Computed values

crystal	system	theory	remark	net growth per cycle (GPC) of Ir at 300 °C [atoms/nm²]	net growth per cycle (GPC) of Ir at 400 °C [atoms/nm²]
thermal ALD of Ir on Ir(111) from IrCl(CO)3, then HI, then H2	doses: 10 Pa for 2 s then 100 Pa for 10 s then 100 Pa for 10 s, with 5 s purges	a mean-field microkinetic model on RPBE//rev-vdW-DF2 (worse than guessing on published processes)	this model missed its lab check; the model has no sink for the precursor's carbon, so any that stays limits growth; unlimited, CVD-like growth from an endless supply of gas	19	700